Computed values

Task: estimate the r²SCAN on HSE06 geometries result for C at the O position (C(O)) in β-Ga₂O₃ (space group C2/m) (charge +3, spin 1/2, on the O site with 3 Ga at a mean 1.91 Å, about C1 symmetry, nucleus: O with 1 C at 1.40 Å and 2 Ga at 1.95 to 2.04 Å, 1.4 Å from the atom with the most spin) (remark: this charge is never the stable one; in a test radical the isotropic part was over 25% off the all-electron value).
Answer: isotropic hyperfine parameter a for ¹⁷O -34.6 MHz and anisotropic part b of the ¹⁷O hyperfine interaction (A∥ = a_iso + 2b) -16.2 MHz

Q: What does HSE06 give for B on Hf's site in monoclinic HfO2 (space group P21/c) (charge 0, spin 1/2, about C1 symmetry, nucleus: O with 3 Hf at 2.05 to 2.10 Å, 2.83 Å from the atom with the most spin)?
A: The isotropic hyperfine parameter a for ¹⁷O is -4.08 MHz, the anisotropic part b of the ¹⁷O hyperfine interaction (A∥ = a_iso + 2b) is -2.34 MHz, the electric quadrupole interaction constant eQV_zz/h of O-17 is 0.91 MHz, the asymmetry of the EFG tensor is 0.81, the site spin magnetisation (Voronoi-cell integration) is 0.011 electrons and the site-projected net spin of s character (PAW sphere) is 0.001 electrons.

Q: What does PBEsol on HSE06 geometries give for interstitial O next to interstitial O in HfZrO4 (space group Pc) (polar orthorhombic phase, Hf and Zr in alternate (001) planes, charge -1, spin 1/2, about C1 symmetry, nucleus: O with 1 O at 2.01 Å, 2 Hf at 2.06 to 2.46 Å and 1 Zr at 2.10 Å, part of the defect and with the most spin) (remark: this charge is never the stable one)?
A: The isotropic hyperfine parameter a for ¹⁷O is -40.0 MHz, the anisotropic part b of the ¹⁷O hyperfine interaction (A∥ = a_iso + 2b) is -75.0 MHz, the electric quadrupole interaction constant eQV_zz/h of O-17 is -6.63 MHz and the site spin magnetisation (Voronoi-cell integration) is 0.470 electrons.

Task: estimate the r²SCAN on HSE06 geometries result for Si at the Al position neighboring an Al monovacancy (Si(Al)–V(Al)) in sapphire (Al₂O₃) (charge +1, spin 3/2, about C3 symmetry, nucleus: O with 3 Al at 1.87 to 1.94 Å, with the most spin, mean of 3 alike) (remark: the ground state is unsure; in a test radical the isotropic part was over 25% off the all-electron value).
Answer: isotropic hyperfine parameter a for ¹⁷O -30.4 MHz and anisotropic part b of the ¹⁷O hyperfine interaction (A∥ = a_iso + 2b) -37.8 MHz

Task: estimate the r²SCAN on HSE06 geometries result for Al at the Si position neighboring B at the Si position (Al(Si)–B(Si)) in low quartz (SiO₂) (charge -1, spin 1/2, about C1 symmetry, nucleus: O with 1 B at 1.53 Å and 1 Al at 1.84 Å, with the most spin) (remark: HSE06, which gave the structure, may spread the hole too far; in a test radical the isotropic part was over 25% off the all-electron value).
Answer: isotropic hyperfine parameter a for ¹⁷O -97.8 MHz and anisotropic part b of the ¹⁷O hyperfine interaction (A∥ = a_iso + 2b) -120 MHz

Q: What does r²SCAN on HSE06 geometries give for N on O's site in MgO (space group Fm-3m) (charge +1, spin 1, about D3d symmetry, nucleus: O with 6 Mg at 2.09 to 2.11 Å, 5.94 Å from the atom with the most spin, mean of 6 alike) (remark: in a test radical the isotropic part was over 25% off the all-electron value)?
A: The isotropic hyperfine parameter a for ¹⁷O is -0.37 MHz and the anisotropic part b of the ¹⁷O hyperfine interaction (A∥ = a_iso + 2b) is -0.43 MHz.

Task: estimate the DD-PBE0 on HSE06 geometries result for N on O's site in rutile GeO2 (space group P42/mnm) (charge +2, spin 1/2, about C1 symmetry, nucleus: O with 1 N at 1.41 Å and 3 Ge at 1.98 to 2.18 Å, 1.41 Å from the atom with the most spin) (remark: this charge is never the stable one).
Answer: isotropic hyperfine parameter a for ¹⁷O -7.98 MHz, anisotropic part b of the ¹⁷O hyperfine interaction (A∥ = a_iso + 2b) -13.3 MHz, electric quadrupole interaction constant eQV_zz/h of O-17 -13.2 MHz and site spin magnetisation (Voronoi-cell integration) 0.059 electrons

Q: What does PBEsol on HSE06 geometries give for Cu on Zn's site next to a vacancy of Zn in wurtzite ZnO (space group P63mc) (charge 0, spin 3/2, about C1 symmetry, nucleus: O with 1 Cu at 1.90 Å and 3 Zn at 2.01 to 2.02 Å, 1.9 Å from the atom with the most spin, mean of 2 alike) (remark: another electronic state than HSE06's; sensitive to the k-mesh)?
A: The isotropic hyperfine parameter a for ¹⁷O is -8.62 MHz, the anisotropic part b of the ¹⁷O hyperfine interaction (A∥ = a_iso + 2b) is -6.31 MHz, the electric quadrupole interaction constant eQV_zz/h of O-17 is -1.93 MHz and the site spin magnetisation (Voronoi-cell integration) is 0.169 electrons.